Q: What does r2SCAN give for an O atom (bonded to 1 Ga and 3 Zn; to 4 Zn without the defect; 3.61 Å from the defect) at interstitial H (charge -1; as a hydroxyl; nearest metals Zn at 2.7 Å, Ga at 2.7 Å, Ga at 2.9 Å, In at 2.9 Å and Ga at 3.2 Å) in a-InGaZnO (In:Ga:Zn = 1:3:2) (remark: such values missed their lab check; a learned potential made the glass; metals trap two of the electrons, and in HSE06 such forms are almost never as stable as charge +1)?
A: The quadrupole coupling C_Q of ¹⁷O is 4.81 MHz and the field-gradient asymmetry η is 0.45.

Task: estimate the r2SCAN with HSE06 band edges result for bromine incorporated on the nitrogen sublattice (Br_N) in ordered Ga₀.₁₂₅Al₀.₈₇₅N (space group Cm) (ordered alloy, Wyckoff position 4b coordinated by 3 Al and 1 Ga atoms at 1.90 Å on average, in the growth limit that minimizes the defect formation energy, with Br and N chemical potentials of -1.31 and -1.3 eV referenced to the pure elements) (remark: a lower state may be missing; not converged with the cell's size; not checked against measurements).
Answer: formation energy with Fermi level at valence band top (charge +2) -0.26 eV, formation energy with Fermi level at valence band top (charge 0) 8.62 eV and formation energy with Fermi level in mid gap 4.97 eV

Q: What does r2SCAN give for Cu in place of Al at the RuAl(110) / TaN(0001) (WC-type, Ta-terminated) coincidence interface (most open Al site substituted (one solute per 1.51 nm²), 6:10 commensurate cells, misorientation 24.7°, TaN strains 1.6% and -0.5%) (remark: not checked against measurements; an idealized interface, with no sites tried inside the TaN)?
A: The segregation energy from a substitutional site in bulk RuAl (negative if bound) is -0.44 eV.

Task: estimate the HSE06 result for calcium incorporated on the zirconium sublattice adjacent to tantalum incorporated on the zirconium sublattice (Ca_Zr–Ta_Zr) in baddeleyite (ZrO₂) (charge -2, spin 1/2, about C1 symmetry, nucleus: O with 1 Zr at 1.98 Å, 1 Ta at 2.00 Å and 1 Ca at 2.35 Å, 2.0 Å from the atom with the most spin).
Answer: principal ¹⁷O hyperfine value (smallest in size) 1.76 MHz, principal ¹⁷O hyperfine value (middle in size) 7.98 MHz, principal ¹⁷O hyperfine value (largest in size) 9.31 MHz and core-polarization part of the isotropic ¹⁷O hyperfine coupling -0.53 MHz

Q: What does G0W0@ωB97X-D3(BJ)//ωB97X-D3(BJ) give for gaseous Co(MeCp)(chd) (name: (1,3-cyclohexadiene)(methylcyclopentadienyl)cobalt) (remark: not checked against measurements)?
A: The binding energy of occupied level 19 (counted from the highest, with levels of like energy grouped) is 16.7 eV, the binding energy of occupied level 20 (counted from the highest, with levels of like energy grouped) is 17.6 eV, the binding energy of occupied level 21 (counted from the highest, with levels of like energy grouped) is 17.9 eV, the binding energy of occupied level 22 (counted from the highest, with levels of like energy grouped) is 19.2 eV, the binding energy of occupied level 23 (counted from the highest, with levels of like energy grouped) is 19.7 eV and the binding energy of occupied level 24 (counted from the highest, with levels of like energy grouped) is 21.3 eV.

Q: What does LAK on r2SCAN geometries give for an O vacancy with one H 3.5 Å away (charge 0; as H on metal; the missing O was bonded to 3 In; the metals nearest to the vacant site are In at 2.0 Å, In at 2.3 Å, In at 2.5 Å, In at 2.8 Å and Zn at 3.4 Å) in a-InGaZnO (In:Ga:Zn = 5:1:6) (remark: not checked against measurements; a learned potential made the glass; it may ionize in a larger cell; this form is never the stable one in HSE06)?
A: The standard deviation of the whole ESR pattern from In, Ga and H hyperfine splittings is 293.6 mT, the standard deviation of the whole ESR pattern from In, Ga and H hyperfine splittings (without the nucleus that adds most) is 14.0 mT and the participation ratio of the spin (as a share of a cell of about 160 atoms) is 0.053.

Q: What does DD-r2SCAN give for Hf on Al's site next to interstitial H in alpha-Al2O3 (space group R-3c) (net spin 0 μB at charge 0 and 1 μB at charge -1)?
A: The mass-weighted displacement ΔQ between the charge states (0/-1) is 1.10 amu^½ Å and the largest displacement of an atom between the charge states (0/-1) is 0.10 Å.

Q: What does HSE06 + a hydrogenic model with r2SCAN's band mass give for interstitial Li in Zn4SeS3 (space group P-43m) (an ordered alloy) (remark: a lower state may be missing; the host's gap may be too narrow; this method missed its lab check)?
A: The transition level above valence band (+1/0) is 3.00 eV and the transition level below conduction band (+1/0) is 0.03 eV.

Q: What does HSE06 give for a Ga vacancy near the interface of HfO2 on GaN(0001) (0.9 Å into the GaN from interface 1, the Ga face, (0001), of GaN against HfO2, at a site bonded to 3 N + 1 O) (remark: one site in one model; the defect moves or rebonds away from this site)?
A: The net spin moment (charge state +2) is 1 μB, the shortest distance across the vacancy, N-N (charge state +2) is 1.45 Å and the largest Hirshfeld spin of one atom, on N (charge state +2) is 0.62 μB.

Task: estimate the r2SCAN result for an In atom (bonded to 5 O at 2.08 to 2.30 Å) in a-InGaZnO (In:Ga:Zn = 3:1:1) (defect-free, melt-quenched sample 5) (remark: such values missed their lab check, which had only other elements; a learned potential made the glass).
Answer: quadrupole coupling C_Q of ¹¹⁵In -154 MHz and field-gradient asymmetry η 0.51

Q: What does PBEsol ΔSCF on r2SCAN+rVV10 geometries give for a surface O atom (bonded to H and 2 La; 0.2 Å above the adsorbate-free surface's top heavy atom) beside reacted XeF2 (split into Xe (with no bond to the surface) and 2 × F (on La)) on hydroxyl-covered hexagonal La₂O₃(0001) bearing 10.0 OH groups per square nanometer (surface coverage 0.83 nm⁻²) (remark: its lab check passed, but had no case like this; one of several forms of this termination; the surface is metastable, as it has a lower form; the substrate's O line converged slowly; other products may be lower; a little less sure, as it converged slowly)?
A: The core-level O 1s binding-energy shift (relative to the substrate's own line) is 1.82 eV.

Q: What does RPBE on r2SCAN geometries give for K in solid solution in Mo₃Si (space group Pm3̄n) (rich limits from the elemental reference phases or the onset of spontaneous vacancy formation, neglecting secondary compound phases) (remark: the same calculation in r2SCAN missed its lab check)?
A: The equilibrium activation energy of diffusion by Mo vacancies, from its most stable site (Mo-rich) is 3.78 eV and the equilibrium activation energy of diffusion by Mo vacancies, from its most stable site (Si-rich) is 3.37 eV.

Q: What does rev-vdW-DF2 give for CH₂CH₂C(O)CHCCCH(ads) → CH₂CH₂CO(ads) + CHCCCH(ads) on Ir(100) (remark: not checked against measurements)?
A: The reaction energy (each species adsorbed separately) is -0.47 eV.

Q: What does rev-vdW-DF2 give for a 6-atom Cu cluster on bare Ge(100), with buckled dimers (p(2×2)) (lowest form found, unreacted with the surface) (remark: the same calculation in r2SCAN+rVV10 missed its lab check; an atom lies within the surface; includes the cost of raising sunken adatoms to the surface; rests on an intact structure that is metastable against reacting with the surface)?
A: The binding energy per atom against isolated adatoms (positive if bound) is -0.07 eV.

Q: What does DD-PBE0 on HSE06 geometries give for indium incorporated on the tin sublattice adjacent to indium incorporated on the tin sublattice (In_Sn–In_Sn) in rutile SnO₂ (space group P4₂/mnm) (charge 0, spin 1, about Cs symmetry, nucleus: In with 6 O at 2.07 to 2.30 Å, part of the defect, 2.25 Å from the atom with the most spin)?
A: The quadrupole coupling eQVzz/h of ¹¹⁵In is 214 MHz and the net spin on the atom (in its Voronoi cell) is -0.009 electrons.

Task: estimate the rev-vdW-DF2 result for the band of the antisymmetric Si-Cl stretch of Cl bonded to Si (one mode per cell) at the reacting site after the step SiHCl3(g) → SiHCl2* + Cl* (at two bonded surface atoms (bare Ge and bare Ge)) on otherwise H-covered Si(110) (1.3 nm² cell) (remark: the product may have lower forms).
Answer: harmonic wavenumber 542 cm-1

Q: What does HSE06 on r2SCAN+rVV10 geometries give for cubic zinc-blende ZnO with 16.7% of the cations substituted by Li and 16.7% by Sc (zero pressure, one Zn₃₂Li₈Sc₈O₄₈ SQS) (remark: this method missed its lab check)?
A: The calculated band gap (counting any defect levels) is 3.21 eV.

Q: What does RPBE on r2SCAN geometries give for the C primary knock-on atom (PKA) in SiC (space group F4̄3m) (PKA coordinated by 4 Si, 184-atom supercell, 0 K, recoil direction [-0.2 -1 -0.57], 29° from the direction to a bonded neighbor, impact parameter 0.9 Å with the Si atom 1.6 Å ahead, single trajectory, PKA energy 35.7 eV) (remark: not checked against measurements)?
A: The potential energy over the perfect crystal's (at the trajectory's highest frame) is 25.93 eV.

Task: estimate the r2SCAN+rVV10//rev-vdW-DF2 result for CH₃C(O)CHC(CH₂)O* on Al-terminated NiAl(100) (remark: the same calculation in rev-vdW-DF2 missed its lab check).
Answer: formation energy (against CH4(g), H2O(g) and H2(g)) 1.86 eV

Task: estimate the ωB97M-V//r2SCAN+rVV10 result for the ligand transfer F* + HBr → Br* + HF, which hands Br to a top Al atom (originally bonded to 5 F) on α-AlF3(01-12) at its fivefold site (1.92 nm² cell) (remark: not checked against measurements).
Answer: adsorption energy before reaction (negative if bound) -0.86 eV

Task: estimate the r2SCAN+rVV10//rev-vdW-DF2 result for the reaction Al(CH3)2ClI* + ZrI3* → Zr(CH3)I3* + Al(CH3)ClI* on Al-terminated D023-ZrAl3(110) (remark: the same calculation in rev-vdW-DF2 missed its lab check; the barrier may be too low, as DFT didn't follow the whole path).
Answer: activation barrier from the separately adsorbed reactants 0.97 eV

Q: What does RPBE//r2SCAN+rVV10 give for the reaction 1/2 Cl2(g) → Cl(surface) on bare Pd(111) following chlorine adsorption, 5.1 × 10¹⁴ cm⁻² Cl added (periodic surface cell, 0.79 nm² in area) (remark: r2SCAN+rVV10 missed its lab check; its electronic state is in doubt; r2SCAN+rVV10's magnetism here may be an artefact)?
A: The mean reaction energy (from zero up to this coverage) is -1.23 eV and the mean reaction energy (from 3.8 per nm² up to this coverage) is -1.11 eV.

Task: estimate the PW6B95-D3(BJ)//ωB97X-D3(BJ) result for the gas-phase protolysis Pt(MeCp)(CH3)(OH)2 + H2O → Pt(MeCp)(OH)3 + CH4 (remark: the same calculation in ωB97M-V missed its lab check on transition metals' reaction enthalpies).
Answer: reaction enthalpy at 298 K 21.2 kJ/mol

Q: What does rev-vdW-DF2 give for the band of the antisymmetric deformation of SiH3 bonded to O (2 modes per cell) at the reacting site after the step O-H* + SiH3(NiPr2) → O-SiH3* + HNiPr2 on amorphous SiO₂ surface carrying 4.1 × 10¹⁴ OH/cm² (computational cell 1.5 nm² in area) (remark: not checked against measurements; one small patch, and a learned potential made the glass; the product may have lower forms)?
A: The infrared intensity (per cell, field normal to the surface) is 61 km/mol.